Calculated properties

- 3C-SiC (space group F-43m), Al on Si's site next to B on C's site, 3C polytype, charge -1, spin 1/2, about C3v symmetry, nucleus: C with 4 Si at 1.88 to 1.89 Å, 6.31 Å from the atom with the most spin, mean of 3 alike: HSE06 isotropic ¹³C hyperfine coupling a 2.91 MHz, axial ¹³C hyperfine coupling b (A∥ = a + 2b) 0.85 MHz, net spin on the atom (in its Voronoi cell) 0.007 electrons, net s spin on the atom (in its PAW sphere) 0.001 electrons, net p spin on the atom (in its PAW sphere) 0.004 electrons
- carbon (space group Fd-3m, no. 227), O–Ge defect pair (O_C–Ge_C), charge +1, spin 1/2, about Cs symmetry, nucleus: C with 4 C at 1.48 to 1.55 Å, 1.48 Å from the atom with the most spin, mean of 2 alike: r2SCAN on HSE06 geometries (remark: in a test radical the isotropic part was over 25% off the all-electron value) isotropic ¹³C hyperfine coupling a -27.1 MHz, axial ¹³C hyperfine coupling b (A∥ = a + 2b) 1.48 MHz